Relaxed structures from a DFT study of interstitial H near the interface of nitrided SiO2 on Si(110)

They can include metastable forms and reference structures, such as a clean host or a free molecule. Learned potentials proposed many of the starting structures, and made any amorphous part.

A periodic cell (H5N8O68Si155, net moment 1 μB), relaxed in r2SCAN:
236
Lattice="10.8886 0 0 0 11.5491 0 -0.726 -0.4287 31.4864" pbc="T T T"
Si 1.351 7.783 0.554
Si 2.558 5.658 0.7
Si 7.777 1.787 0.866
Si 8.002 5.532 0.945
Si 6.709 7.509 0.921
Si 2.85 9.54 0.873
Si 6.564 11.355 0.928
Si 7.988 9.474 1.031
Si 1.294 11.361 0.983
Si 2.391 1.903 1.092
Si 1.109 3.865 1.096
Si 6.54 3.723 1.16
Si 10.809 7.632 2.611
Si 9.354 1.793 2.699
Si 3.86 5.729 2.738
Si 9.38 5.733 2.826
Si 5.334 7.554 2.843
Si 10.631 3.768 2.933
Si 3.993 9.489 2.89
Si 9.388 9.515 2.898
Si 5.245 11.446 2.87
Si 10.765 11.43 2.874
Si 3.823 1.792 2.96
Si 5.137 3.755 2.976
Si 8 1.82 4.67
Si 2.514 5.686 4.685
Si 1.166 7.605 4.657
Si 2.54 9.505 4.746
Si 1.172 3.744 4.794
Si 6.638 3.759 4.78
Si 8 5.696 4.753
Si 6.638 7.592 4.789
Si 7.999 9.511 4.798
Si 1.181 11.435 4.82
Si 6.65 11.451 4.756
Si 2.513 1.81 4.874
Si 9.338 1.82 6.635
Si 3.889 5.664 6.625
Si 10.698 7.594 6.617
Si 3.914 1.816 6.747
Si 5.268 3.744 6.695
Si 10.695 3.742 6.699
Si 9.344 5.67 6.684
Si 5.248 7.586 6.68
Si 3.896 9.513 6.676
Si 9.334 9.51 6.725
Si 5.266 11.432 6.684
Si 10.685 11.431 6.712
Si 1.164 -0.117 8.625
Si 2.531 1.801 8.648
Si 7.968 1.803 8.568
Si 1.171 3.728 8.607
Si 6.616 3.736 8.612
Si 2.525 5.654 8.554
Si 7.975 5.658 8.606
Si 1.166 7.583 8.559
Si 6.605 7.577 8.607
Si 2.522 9.507 8.587
Si 7.964 9.498 8.634
Si 6.609 11.426 8.624
Si -0.209 -0.132 10.533
Si 5.232 -0.134 10.548
Si 9.325 1.793 10.501
Si -0.204 3.716 10.509
Si 5.232 3.722 10.51
Si 3.874 5.649 10.486
Si 9.332 5.649 10.535
Si -0.202 7.572 10.5
Si 5.226 7.572 10.509
Si 3.872 9.498 10.516
Si 3.882 1.794 10.572
Si 9.324 9.496 10.557
Si 7.941 1.773 12.41
Si 1.151 3.705 12.428
Si 6.595 3.707 12.417
Si 2.506 5.639 12.402
Si 7.943 5.644 12.446
Si 1.144 7.566 12.439
Si 6.585 7.57 12.428
Si 2.511 9.489 12.44
Si 1.145 -0.139 12.46
Si 6.586 -0.141 12.486
Si 2.513 1.771 12.49
Si 7.951 9.483 12.483
Si 9.269 1.75 14.347
Si -0.29 3.686 14.28
Si 5.204 3.678 14.304
Si 3.897 5.628 14.297
Si 5.233 7.573 14.346
Si -0.24 -0.151 14.366
Si 3.862 1.749 14.437
Si 9.292 5.633 14.38
Si -0.233 7.559 14.367
Si 3.886 9.504 14.354
Si 9.304 9.483 14.42
Si 5.265 -0.155 14.461
Si 1.079 3.702 16.145
Si 2.462 5.59 16.141
Si 6.562 3.659 16.195
Si 1.235 7.577 16.212
Si 6.655 7.593 16.229
Si 2.512 9.534 16.249
Si 1.048 -0.168 16.331
Si 2.384 1.778 16.297
Si 7.925 1.755 16.288
Si 7.888 5.605 16.293
Si 8.045 9.48 16.424
Si 6.589 -0.2 16.462
Si 3.887 5.611 17.956
Si 5.186 7.533 17.999
Si -0.198 3.744 18.075
Si 5.191 3.688 18.07
Si 9.387 5.671 18.084
Si -0.043 7.472 18.139
Si 3.72 1.756 18.213
Si 9.293 1.841 18.193
Si 3.763 9.356 18.229
Si -0.283 -0.096 18.311
Si 5.059 -0.131 18.317
Si 9.447 9.36 18.388
O 0.912 3.934 19.31
O 6.277 3.972 19.33
H 8.432 1.904 19.413
O 3.163 5.797 19.436
O 5.896 7.444 19.491
O 2.733 8.875 19.457
O 0.689 0.201 19.623
O 9.013 5.916 19.714
N 0.611 7.059 19.768
O 8.596 9.047 19.798
O 5.61 0.376 19.867
N 3.137 1.407 19.9
Si 1.814 8.04 20.515
Si 1.639 1.025 20.623
Si 10.244 6.311 20.731
Si 4.597 1.265 20.804
Si 1.011 3.876 20.925
Si 5.945 4.024 20.912
Si 3.395 5.651 21.028
Si 5.861 7.116 21.059
O 4.941 2.8 21.192
O 0.865 2.304 21.298
N 5.139 5.525 21.347
Si 8.498 8.414 21.281
O 1.067 9.213 21.373
O 2.471 4.389 21.461
O 7.37 7.294 21.547
N -0.263 4.851 21.6
O 7.295 3.567 21.728
N 2.773 7.133 21.696
O 9.791 7.538 21.721
O 2.021 0.087 21.884
O 5.096 8.284 21.909
O 8.199 9.706 22.242
O 4.709 0.591 22.299
O 8.11 0.869 22.375
Si 1.672 10.199 22.486
Si 7.771 2.445 22.799
Si 3.743 8.091 22.778
O 3.016 9.508 23.079
Si 8.089 10.994 23.145
Si 9.991 4.482 23.163
O 9.165 3.053 23.357
O 0.572 10.43 23.622
Si 5.404 0.879 23.7
O 8.938 5.606 23.659
O 6.447 2.125 23.774
O 6.496 11.059 23.889
O 0.452 4.453 24.069
O 4.19 7.546 24.248
O 9.017 10.844 24.428
O 6.738 6.875 24.515
H 6.273 10.5 24.674
O 4.348 0.714 24.896
Si -0.326 10.616 24.917
Si 8.148 6.18 24.954
Si 5.308 6.974 25.273
Si 0.924 5.181 25.428
O 0.796 6.818 25.383
O 9.058 7.341 25.613
O 0.073 0.413 25.715
O 4.84 5.514 25.716
O 2.401 4.636 25.818
O -0.169 9.307 25.848
H 7.859 5.099 25.904
Si -0.357 7.719 26.143
O 5.156 10.221 26.189
Si 4.142 -0.069 26.319
O -0.232 4.771 26.486
Si 3.825 4.679 26.628
O 5.51 7.793 26.67
O 2.67 10.932 26.71
O 4.634 3.279 26.826
Si -0.414 0.806 27.217
O 8.999 0.136 27.35
Si 5.664 9.218 27.4
O 4.699 0.821 27.518
O -0.447 2.384 27.456
O 7.2 9.659 27.628
O -0.294 7.454 27.733
Si -0.175 3.927 27.85
Si 4.849 2.311 28.117
O 3.574 5.324 28.091
O 0.654 0.151 28.245
Si 1.905 10.696 28.156
O 1.478 9.167 28.409
Si 8.246 10.661 28.358
O 1.293 4.123 28.47
O 4.795 9.309 28.774
O 9.628 4.539 28.87
O 6.223 2.281 28.957
Si 0.671 7.857 28.972
O 9.39 9.742 29.015
O 3.65 2.72 29.089
Si 2.32 5.197 29.132
O 1.733 6.684 29.216
O 2.952 11.061 29.343
O 7.458 0.003 29.44
O 8.62 2.392 29.766
Si 7.276 1.531 29.982
Si 4.012 10.027 30.042
Si 9.156 3.838 30.254
H 2.744 0.997 30.535
N -0.111 8.016 30.501
Si 9.697 9.356 30.56
Si 3.466 3.121 30.652
N 2.659 4.655 30.713
O 8.101 4.799 31.007
O 3.148 9.053 31.011
O 5.014 10.886 30.954
N 2.683 1.742 31.22
O -0.465 3.506 31.169
H 5.117 7.119 31.191
O 8.282 8.989 31.217
O -0.516 10.674 31.226
O 4.926 3.391 31.263

A periodic cell (H5N8O68Si155, net moment 1 μB), relaxed in r2SCAN:
236
Lattice="10.8886 0 0 0 11.5491 0 -0.726 -0.4287 31.4864" pbc="T T T"
Si 1.321 7.736 0.555
Si 2.524 5.609 0.706
Si 7.753 1.737 0.869
Si 7.966 5.477 0.942
Si 6.672 7.453 0.92
Si 2.817 9.497 0.874
Si 6.542 11.305 0.933
Si 7.955 9.418 1.029
Si 1.256 11.314 0.985
Si 2.353 1.854 1.092
Si 1.074 3.817 1.096
Si 6.504 3.667 1.16
Si 10.777 7.579 2.61
Si 9.323 1.741 2.703
Si 3.823 5.672 2.739
Si 9.345 5.68 2.819
Si 5.3 7.496 2.844
Si 10.597 3.716 2.935
Si 3.96 9.431 2.887
Si 9.353 9.458 2.895
Si 5.21 11.388 2.867
Si 10.729 11.374 2.877
Si 3.787 1.734 2.957
Si 5.1 3.697 2.976
Si 7.968 1.774 4.675
Si 2.482 5.636 4.689
Si 1.136 7.557 4.652
Si 2.511 9.455 4.746
Si 1.143 3.694 4.79
Si 6.608 3.715 4.775
Si 7.971 5.65 4.752
Si 6.609 7.547 4.783
Si 7.969 9.464 4.798
Si 1.151 11.383 4.819
Si 6.621 11.403 4.752
Si 2.482 1.759 4.875
Si 9.316 1.786 6.63
Si 3.869 5.638 6.622
Si 10.677 7.562 6.621
Si 3.896 1.788 6.739
Si 5.25 3.718 6.696
Si 10.678 3.709 6.699
Si 9.325 5.637 6.679
Si 5.23 7.557 6.683
Si 3.879 9.487 6.671
Si 9.314 9.482 6.721
Si 5.25 11.405 6.685
Si 10.667 11.4 6.715
Si 2.525 1.794 8.649
Si 7.959 1.792 8.569
Si 1.165 3.72 8.6
Si 6.609 3.727 8.605
Si 2.515 5.647 8.557
Si 7.965 5.651 8.609
Si 1.157 7.574 8.555
Si 6.596 7.569 8.602
Si 2.514 9.499 8.592
Si 7.956 9.489 8.641
Si 1.16 11.425 8.617
Si 6.604 11.417 8.615
Si -0.199 -0.12 10.536
Si 9.334 1.806 10.495
Si -0.196 3.728 10.511
Si 5.239 3.734 10.514
Si 3.877 5.659 10.48
Si 9.336 5.661 10.528
Si -0.194 7.585 10.504
Si 5.234 7.583 10.514
Si 3.878 9.507 10.511
Si 5.243 -0.126 10.551
Si 3.892 1.805 10.565
Si 9.331 9.507 10.552
Si 7.961 1.808 12.412
Si 1.168 3.733 12.421
Si 6.612 3.738 12.414
Si 2.521 5.669 12.405
Si 7.959 5.676 12.449
Si 1.162 7.598 12.435
Si 6.605 7.604 12.424
Si 2.529 9.519 12.442
Si 1.166 -0.108 12.455
Si 6.609 -0.108 12.482
Si 2.534 1.803 12.492
Si 7.973 9.516 12.487
Si 9.299 1.795 14.342
Si -0.262 3.736 14.281
Si 5.231 3.729 14.309
Si 3.923 5.679 14.294
Si 5.263 7.621 14.349
Si -0.205 -0.102 14.367
Si 3.892 1.795 14.433
Si 9.318 5.681 14.379
Si -0.204 7.606 14.374
Si 9.337 9.534 14.422
Si 3.918 9.555 14.351
Si 5.3 -0.104 14.459
Si 1.116 3.756 16.142
Si 2.497 5.646 16.142
Si 6.592 3.711 16.198
Si 1.269 7.633 16.215
Si 6.691 7.648 16.228
Si 2.548 9.588 16.249
Si 1.081 -0.115 16.332
Si 2.419 1.831 16.302
Si 7.959 1.809 16.288
Si 7.92 5.658 16.294
Si 8.081 9.532 16.432
Si 6.625 -0.147 16.459
Si 3.926 5.654 17.953
Si 5.222 7.579 18
Si 5.224 3.727 18.078
Si -0.162 3.795 18.07
Si 9.422 5.721 18.08
Si -0.013 7.525 18.141
Si 3.744 1.796 18.224
Si 9.327 1.894 18.192
Si 3.799 9.4 18.226
Si 5.093 -0.084 18.321
Si -0.257 -0.049 18.317
Si 9.472 9.406 18.404
O 0.945 3.981 19.305
O 6.31 4.011 19.334
H 8.466 1.968 19.41
O 3.196 5.836 19.429
O 2.766 8.916 19.449
O 5.92 7.483 19.494
O 0.711 0.241 19.629
O 9.046 5.96 19.707
N 0.64 7.101 19.766
O 8.624 9.091 19.809
O 5.64 0.421 19.864
N 3.159 1.427 19.905
Si 1.846 8.08 20.507
Si 1.659 1.061 20.635
Si 10.268 6.358 20.734
Si 4.62 1.292 20.816
Si 1.037 3.921 20.921
Si 5.976 4.045 20.918
Si 3.428 5.686 21.021
Si 5.897 7.14 21.06
O 4.951 2.836 21.177
O 0.89 2.349 21.294
N 5.169 5.554 21.347
Si 8.516 8.463 21.302
O 1.104 9.251 21.365
O 2.496 4.432 21.458
O 7.408 7.308 21.537
N -0.241 4.89 21.595
O 7.317 3.573 21.73
N 2.804 7.17 21.683
O 9.819 7.584 21.723
O 2.013 0.129 21.908
O 5.136 8.305 21.919
O 4.71 0.615 22.296
O 8.182 9.728 22.261
O 8.144 0.874 22.399
Si 1.694 10.227 22.493
Si 7.781 2.437 22.806
Si 3.771 8.124 22.764
Si 10.001 4.492 23.147
O 3.051 9.541 23.075
Si 7.993 10.999 23.204
O 9.174 3.076 23.356
O 8.964 5.631 23.649
O 0.608 10.406 23.649
Si 5.48 0.814 23.685
O 6.445 2.141 23.767
O 6.484 11.062 23.925
O 0.462 4.454 24.061
O 4.191 7.552 24.24
O 9.017 10.829 24.43
O 6.735 6.845 24.506
O 4.341 0.716 24.866
Si 8.155 6.165 24.943
Si -0.343 10.601 24.903
Si 5.304 6.948 25.241
Si 0.912 5.175 25.426
O 0.782 6.811 25.388
H 5.793 10.331 25.385
O 9.036 7.33 25.636
O 0.078 0.396 25.711
O 4.826 5.511 25.732
O 2.388 4.633 25.831
H 7.866 5.069 25.876
O -0.182 9.3 25.86
Si -0.372 7.713 26.145
O 5.158 10.233 26.157
Si 4.08 0.003 26.279
O -0.246 4.756 26.48
Si 3.81 4.668 26.637
O 5.502 7.802 26.635
O 2.682 10.88 26.702
O 4.617 3.265 26.833
Si -0.412 0.793 27.203
O 9 0.127 27.359
Si 5.686 9.161 27.438
O 4.685 0.803 27.506
O -0.444 2.367 27.455
O 7.191 9.664 27.598
O -0.302 7.431 27.735
Si -0.19 3.914 27.844
Si 4.83 2.299 28.123
O 3.57 5.301 28.108
O 0.657 0.134 28.232
Si 1.89 10.664 28.151
O 1.468 9.14 28.412
Si 8.25 10.654 28.358
O 1.276 4.117 28.468
O 4.766 9.302 28.746
O 9.606 4.508 28.868
O 6.198 2.249 28.963
Si 0.657 7.827 28.976
O 9.363 9.703 29.013
O 3.616 2.678 29.086
Si 2.307 5.175 29.142
O 1.734 6.668 29.226
O 2.944 11.039 29.329
O 7.428 -0.03 29.43
O 8.597 2.351 29.753
Si 7.254 1.497 29.988
Si 3.981 10.004 30.049
Si 9.13 3.797 30.247
H 2.693 0.96 30.523
N -0.139 7.974 30.498
Si 9.662 9.307 30.561
Si 3.428 3.076 30.653
N 2.635 4.616 30.719
O 5.004 10.843 30.945
O 8.066 4.745 31.002
O 3.117 9.023 31
N 2.636 1.7 31.213
O -0.494 3.459 31.164
H 5.08 7.058 31.188
O 8.244 8.934 31.206
O -0.556 10.627 31.228
O 4.893 3.328 31.26

A periodic cell (H5N8O68Si155, net moment 1 μB), relaxed in r2SCAN:
236
Lattice="10.8886 0 0 0 11.5491 0 -0.726 -0.4287 31.4864" pbc="T T T"
Si 1.324 7.769 0.532
Si 2.539 5.644 0.683
Si 7.744 1.77 0.865
Si 7.96 5.514 0.935
Si 6.668 7.49 0.919
Si 2.807 9.529 0.879
Si 6.538 11.333 0.919
Si 7.958 9.448 1.024
Si 1.247 11.346 0.974
Si 2.349 1.887 1.068
Si 1.081 3.861 1.082
Si 6.502 3.699 1.157
Si 10.779 7.612 2.597
Si 9.319 1.775 2.693
Si 3.829 5.711 2.731
Si 9.349 5.712 2.813
Si 5.299 7.538 2.843
Si 3.788 1.77 2.941
Si 10.603 3.748 2.923
Si 3.958 9.473 2.892
Si 9.356 9.492 2.894
Si 5.217 11.425 2.864
Si 10.728 11.412 2.871
Si 5.101 3.736 2.973
Si 1.134 7.587 4.644
Si 7.975 1.804 4.668
Si 2.486 5.669 4.679
Si 7.974 5.68 4.744
Si 2.51 9.488 4.747
Si 6.622 11.435 4.749
Si 1.145 3.724 4.783
Si 6.609 3.741 4.77
Si 6.611 7.576 4.782
Si 7.972 9.495 4.795
Si 1.15 11.417 4.814
Si 2.488 1.791 4.863
Si 9.316 1.809 6.63
Si 3.867 5.655 6.617
Si 10.678 7.584 6.615
Si 3.895 1.806 6.734
Si 5.252 3.739 6.691
Si 10.679 3.733 6.693
Si 9.323 5.657 6.675
Si 5.23 7.578 6.678
Si 3.875 9.504 6.671
Si 9.312 9.5 6.718
Si 5.249 11.425 6.681
Si 10.666 11.423 6.71
Si 1.155 -0.116 8.618
Si 2.523 1.805 8.645
Si 7.957 1.805 8.57
Si 1.16 3.729 8.6
Si 6.603 3.737 8.607
Si 2.515 5.657 8.554
Si 7.965 5.662 8.605
Si 1.152 7.582 8.555
Si 6.591 7.577 8.603
Si 2.512 9.508 8.591
Si 7.953 9.5 8.636
Si 6.597 11.427 8.619
Si -0.204 -0.118 10.537
Si 9.325 1.804 10.498
Si -0.201 3.73 10.511
Si 5.234 3.737 10.515
Si 3.868 5.659 10.486
Si 9.328 5.661 10.532
Si -0.199 7.587 10.505
Si 5.227 7.585 10.515
Si 3.868 9.508 10.518
Si 5.235 -0.121 10.555
Si 3.881 1.806 10.568
Si 9.322 9.507 10.554
Si 7.952 1.799 12.416
Si 1.157 3.726 12.429
Si 6.604 3.729 12.419
Si 2.512 5.663 12.412
Si 1.152 7.59 12.443
Si 6.594 7.594 12.43
Si 2.522 9.515 12.45
Si 1.156 -0.115 12.46
Si 6.597 -0.118 12.49
Si 2.526 1.797 12.497
Si 7.952 5.67 12.454
Si 7.963 9.51 12.487
Si -0.274 3.722 14.289
Si 5.223 3.714 14.314
Si 3.914 5.662 14.302
Si -0.216 -0.115 14.37
Si 3.879 1.781 14.442
Si 9.285 1.782 14.351
Si 9.307 5.669 14.387
Si -0.211 7.594 14.38
Si 5.254 7.609 14.355
Si 3.908 9.543 14.36
Si 9.325 9.52 14.419
Si 5.291 -0.117 14.472
Si 1.107 3.738 16.147
Si 2.491 5.628 16.149
Si 6.582 3.7 16.203
Si 1.27 7.615 16.214
Si 6.68 7.636 16.233
Si 1.073 -0.129 16.334
Si 2.413 1.816 16.313
Si 7.946 1.797 16.297
Si 7.912 5.647 16.302
Si 2.543 9.574 16.26
Si 8.072 9.52 16.425
Si 6.612 -0.161 16.48
Si 3.92 5.648 17.963
Si 5.217 7.573 18.012
Si 5.221 3.725 18.087
Si -0.166 3.782 18.079
Si 9.425 5.712 18.083
Si 0.003 7.509 18.147
Si 3.736 1.793 18.243
Si 9.318 1.882 18.199
Si 3.789 9.393 18.247
Si -0.267 -0.061 18.318
Si 5.079 -0.09 18.353
Si 9.48 9.383 18.385
O 0.951 3.976 19.295
O 6.326 4.032 19.309
H 8.449 1.952 19.408
O 3.195 5.837 19.432
O 5.941 7.475 19.484
O 2.748 8.917 19.453
O 0.712 0.237 19.607
O 9.052 5.949 19.701
N 0.65 7.097 19.763
O 8.621 9.032 19.756
O 5.617 0.411 19.887
N 3.148 1.43 19.905
Si 1.846 8.079 20.536
Si 1.648 1.054 20.635
Si 10.277 6.346 20.732
Si 4.603 1.304 20.843
Si 1.044 3.918 20.92
Si 5.995 4.059 20.904
Si 3.438 5.689 21.03
O 4.957 2.857 21.119
Si 5.911 7.148 21.062
O 0.88 2.347 21.277
N 5.181 5.561 21.33
Si 8.542 8.466 21.283
O 2.506 4.426 21.445
O 1.098 9.245 21.39
O 7.421 7.329 21.533
N -0.231 4.885 21.583
O 7.335 3.596 21.705
N 2.818 7.17 21.693
O 9.835 7.576 21.704
O 1.985 0.12 21.898
O 5.14 8.311 21.894
O 8.301 9.777 22.174
O 4.636 0.68 22.325
O 8.217 0.928 22.285
Si 1.704 10.224 22.519
Si 7.798 2.443 22.776
Si 3.799 8.132 22.783
Si 10.007 4.501 23.147
O 3.078 9.551 23.05
Si 8.037 11.055 23.103
O 9.18 3.095 23.348
O 8.979 5.652 23.629
Si 5.5 0.781 23.692
O 6.473 2.126 23.724
O 0.67 10.403 23.712
O 6.527 11.07 23.706
O 0.474 4.471 24.046
O 4.218 7.559 24.245
O 9.063 10.934 24.336
O 6.726 6.779 24.504
O 4.42 0.682 24.904
Si 8.143 6.11 24.943
Si -0.354 10.623 24.91
H 7.335 9.15 25.054
Si 5.317 6.958 25.279
Si 0.908 5.18 25.425
O 0.768 6.816 25.393
O 4.796 5.505 25.7
O 9.017 7.243 25.692
O 0.053 0.387 25.769
O 2.37 4.625 25.845
H 7.87 4.964 25.817
O -0.279 9.29 25.838
Si -0.401 7.704 26.148
Si 4.132 -0.077 26.308
O 4.944 10.096 26.295
O -0.259 4.743 26.464
Si 3.808 4.667 26.625
O 5.543 7.717 26.707
O 2.6 11.073 26.719
O 4.623 3.273 26.833
Si -0.449 0.79 27.252
O 8.952 0.145 27.388
Si 5.6 9.161 27.427
O 4.735 0.796 27.52
O -0.469 2.372 27.493
O -0.285 7.444 27.742
O 7.116 9.67 27.671
Si -0.21 3.924 27.839
Si 4.841 2.286 28.102
O 3.56 5.306 28.098
Si 1.882 10.734 28.15
O 0.598 0.143 28.314
O 1.473 9.188 28.393
Si 8.189 10.652 28.362
O 1.244 4.157 28.487
O 9.578 4.535 28.853
O 4.776 9.196 28.852
O 6.204 2.289 28.978
Si 0.685 7.873 28.958
O 9.333 9.717 29.014
O 3.631 2.688 29.079
Si 2.301 5.208 29.124
O 1.755 6.71 29.244
O 2.947 11.043 29.347
O 7.437 -0.013 29.487
O 8.605 2.377 29.801
Si 7.253 1.523 29.98
Si 3.983 9.988 30.043
Si 9.12 3.842 30.239
H 2.731 0.968 30.53
N -0.117 8.018 30.492
Si 9.662 9.333 30.544
Si 3.433 3.099 30.629
N 2.635 4.639 30.708
O 8.055 4.792 31
O 3.107 9.043 31.038
O 4.972 10.861 30.971
N 2.642 1.723 31.204
O -0.499 3.549 31.17
H 5.067 7.098 31.198
O 8.269 8.929 31.234
O -0.575 10.655 31.238
O 4.883 3.364 31.272

A periodic cell (H5N8O68Si155, charge +1), relaxed in r2SCAN:
236
Lattice="10.8886 0 0 0 11.5491 0 -0.726 -0.4287 31.4864" pbc="T T T"
Si 1.335 7.759 0.562
Si 2.526 5.63 0.693
Si 7.76 1.745 0.846
Si 7.983 5.478 0.935
Si 6.694 7.462 0.909
Si 2.828 9.517 0.885
Si 7.965 9.433 1.03
Si 1.278 11.343 0.993
Si 6.551 11.321 0.954
Si 2.383 1.876 1.082
Si 1.085 3.825 1.078
Si 6.511 3.678 1.153
Si 10.789 7.602 2.611
Si 9.336 1.766 2.687
Si 3.832 5.693 2.731
Si 9.362 5.699 2.813
Si 5.314 7.516 2.832
Si 10.617 3.738 2.925
Si 3.978 9.456 2.894
Si 9.371 9.483 2.893
Si 5.227 11.414 2.886
Si 10.745 11.403 2.877
Si 3.807 1.759 2.955
Si 5.116 3.721 2.974
Si 7.984 1.797 4.663
Si 2.498 5.66 4.685
Si 7.986 5.672 4.745
Si 1.148 7.578 4.654
Si 2.523 9.479 4.747
Si 1.156 3.717 4.787
Si 6.621 3.736 4.772
Si 6.619 7.565 4.777
Si 7.982 9.485 4.794
Si 1.163 11.409 4.82
Si 6.637 11.426 4.762
Si 2.496 1.784 4.869
Si 9.326 1.805 6.628
Si 3.877 5.651 6.621
Si 10.686 7.579 6.62
Si 3.904 1.803 6.738
Si 5.26 3.735 6.692
Si 10.687 3.729 6.695
Si 9.332 5.653 6.677
Si 5.239 7.574 6.677
Si 3.885 9.5 6.673
Si 9.321 9.495 6.719
Si 5.257 11.421 6.688
Si 10.673 11.418 6.713
Si 1.161 -0.117 8.62
Si 2.528 1.804 8.647
Si 7.963 1.805 8.567
Si 1.167 3.728 8.602
Si 6.611 3.736 8.608
Si 2.521 5.656 8.556
Si 7.97 5.661 8.606
Si 1.16 7.581 8.558
Si 6.598 7.576 8.602
Si 2.518 9.508 8.591
Si 7.958 9.499 8.636
Si 6.605 11.426 8.623
Si -0.201 -0.117 10.537
Si 9.33 1.805 10.497
Si -0.198 3.731 10.512
Si 5.238 3.737 10.515
Si 3.874 5.66 10.487
Si 9.333 5.661 10.532
Si -0.196 7.587 10.505
Si 5.231 7.585 10.513
Si 3.874 9.509 10.517
Si 5.239 -0.12 10.556
Si 3.886 1.807 10.569
Si 9.327 9.508 10.554
Si 7.955 1.801 12.414
Si 1.161 3.728 12.43
Si 6.607 3.73 12.419
Si 2.514 5.665 12.41
Si 1.155 7.592 12.441
Si 6.598 7.596 12.428
Si 2.523 9.517 12.446
Si 1.159 -0.113 12.46
Si 6.601 -0.115 12.489
Si 2.527 1.799 12.495
Si 7.954 5.671 12.452
Si 7.965 9.512 12.485
Si 9.287 1.785 14.348
Si -0.272 3.725 14.29
Si 5.222 3.717 14.311
Si 3.915 5.665 14.3
Si 5.253 7.612 14.35
Si -0.215 -0.112 14.369
Si 3.879 1.785 14.44
Si 9.309 5.671 14.385
Si -0.211 7.597 14.376
Si 3.909 9.546 14.354
Si 9.327 9.524 14.416
Si 5.29 -0.113 14.468
Si 2.489 5.633 16.146
Si 1.104 3.745 16.151
Si 6.579 3.703 16.201
Si 1.268 7.621 16.21
Si 6.682 7.64 16.225
Si 1.074 -0.124 16.334
Si 2.408 1.822 16.309
Si 7.945 1.803 16.292
Si 7.907 5.65 16.295
Si 2.543 9.579 16.253
Si 8.07 9.527 16.42
Si 6.612 -0.154 16.474
Si 3.92 5.654 17.959
Si 5.221 7.576 18.003
Si 5.215 3.728 18.084
Si -0.176 3.794 18.08
Si 9.413 5.72 18.079
Si -0.011 7.517 18.134
Si 3.727 1.797 18.239
Si 9.313 1.889 18.196
Si 3.798 9.398 18.232
Si 5.078 -0.08 18.344
Si -0.269 -0.05 18.317
Si 9.474 9.397 18.38
O 0.926 4.001 19.311
O 6.312 4.032 19.317
H 8.444 1.956 19.407
O 3.194 5.84 19.431
O 2.756 8.916 19.438
O 5.945 7.477 19.48
O 0.698 0.256 19.618
O 9.043 5.96 19.702
N 0.642 7.103 19.753
O 8.611 9.057 19.757
O 5.616 0.428 19.879
N 3.137 1.439 19.909
Si 1.841 8.086 20.509
Si 1.633 1.077 20.64
Si 10.268 6.366 20.725
Si 4.597 1.313 20.832
Si 1.027 3.94 20.931
Si 5.981 4.066 20.908
Si 3.431 5.7 21.027
O 4.947 2.863 21.142
Si 5.91 7.159 21.054
O 0.867 2.369 21.29
N 5.175 5.574 21.339
Si 8.539 8.489 21.277
O 1.095 9.263 21.351
O 2.49 4.448 21.458
O 7.414 7.355 21.545
N -0.246 4.915 21.606
O 7.323 3.609 21.715
N 2.805 7.185 21.683
O 9.83 7.597 21.701
O 1.953 0.149 21.919
O 5.134 8.325 21.887
O 8.314 9.797 22.186
O 4.64 0.666 22.31
O 8.251 0.954 22.35
Si 1.685 10.233 22.488
Si 7.789 2.473 22.798
Si 3.781 8.157 22.751
O 3.061 9.572 23.036
Si 8.042 11.063 23.124
Si 10.001 4.552 23.17
O 9.137 3.172 23.398
Si 5.5 0.78 23.669
O 6.456 2.133 23.73
O 9.042 5.747 23.719
O 0.626 10.348 23.677
O 6.529 11.07 23.725
O 0.473 4.484 24.066
O 4.197 7.605 24.236
O 9.03 10.89 24.395
O 6.738 6.88 24.498
O 4.408 0.676 24.88
Si -0.35 10.628 24.891
Si 8.143 6.209 24.976
Si 5.303 6.984 25.227
Si 0.888 5.221 25.428
O 0.704 6.858 25.381
O 0.1 0.417 25.698
O 4.808 5.542 25.685
O 2.365 4.713 25.85
O 8.937 7.4 25.781
H 7.849 5.087 25.874
O -0.264 9.346 25.899
Si -0.41 7.756 26.178
Si 4.146 -0.05 26.29
O 5.126 10.216 26.342
O -0.267 4.795 26.487
Si 3.804 4.722 26.62
O 5.549 7.748 26.678
O 2.662 10.939 26.678
O 4.607 3.323 26.817
H 7.826 8.841 27.079
Si -0.357 0.82 27.188
O 9.035 0.155 27.349
O -0.409 2.389 27.45
Si 5.565 9.151 27.425
O 4.641 0.859 27.509
O 7.298 9.507 27.577
Si -0.183 3.939 27.839
O -0.308 7.47 27.768
Si 4.802 2.341 28.09
O 3.578 5.358 28.098
Si 1.926 10.692 28.123
O 0.674 0.149 28.246
O 1.482 9.169 28.406
Si 8.313 10.72 28.37
O 1.274 4.17 28.47
O 6.174 2.304 28.948
O 9.596 4.489 28.871
O 4.896 9.231 28.884
Si 0.683 7.866 28.986
O 9.38 9.748 29.035
O 3.608 2.746 29.073
Si 2.324 5.214 29.133
O 1.75 6.706 29.248
O 7.316 -0.033 29.315
O 2.998 11.017 29.307
O 8.588 2.308 29.735
Si 7.204 1.507 29.941
Si 4.012 10 30.074
Si 9.128 3.756 30.236
H 2.724 0.982 30.51
N -0.119 8.012 30.512
Si 3.436 3.111 30.641
Si 9.685 9.336 30.588
N 2.643 4.65 30.716
O 8.073 4.708 31.001
O 3.13 9.033 31.026
O 4.992 10.876 30.989
N 2.655 1.723 31.199
O -0.499 3.411 31.156
H 5.102 7.079 31.179
O 8.251 8.974 31.203
O -0.55 10.665 31.246
O 4.897 3.359 31.262
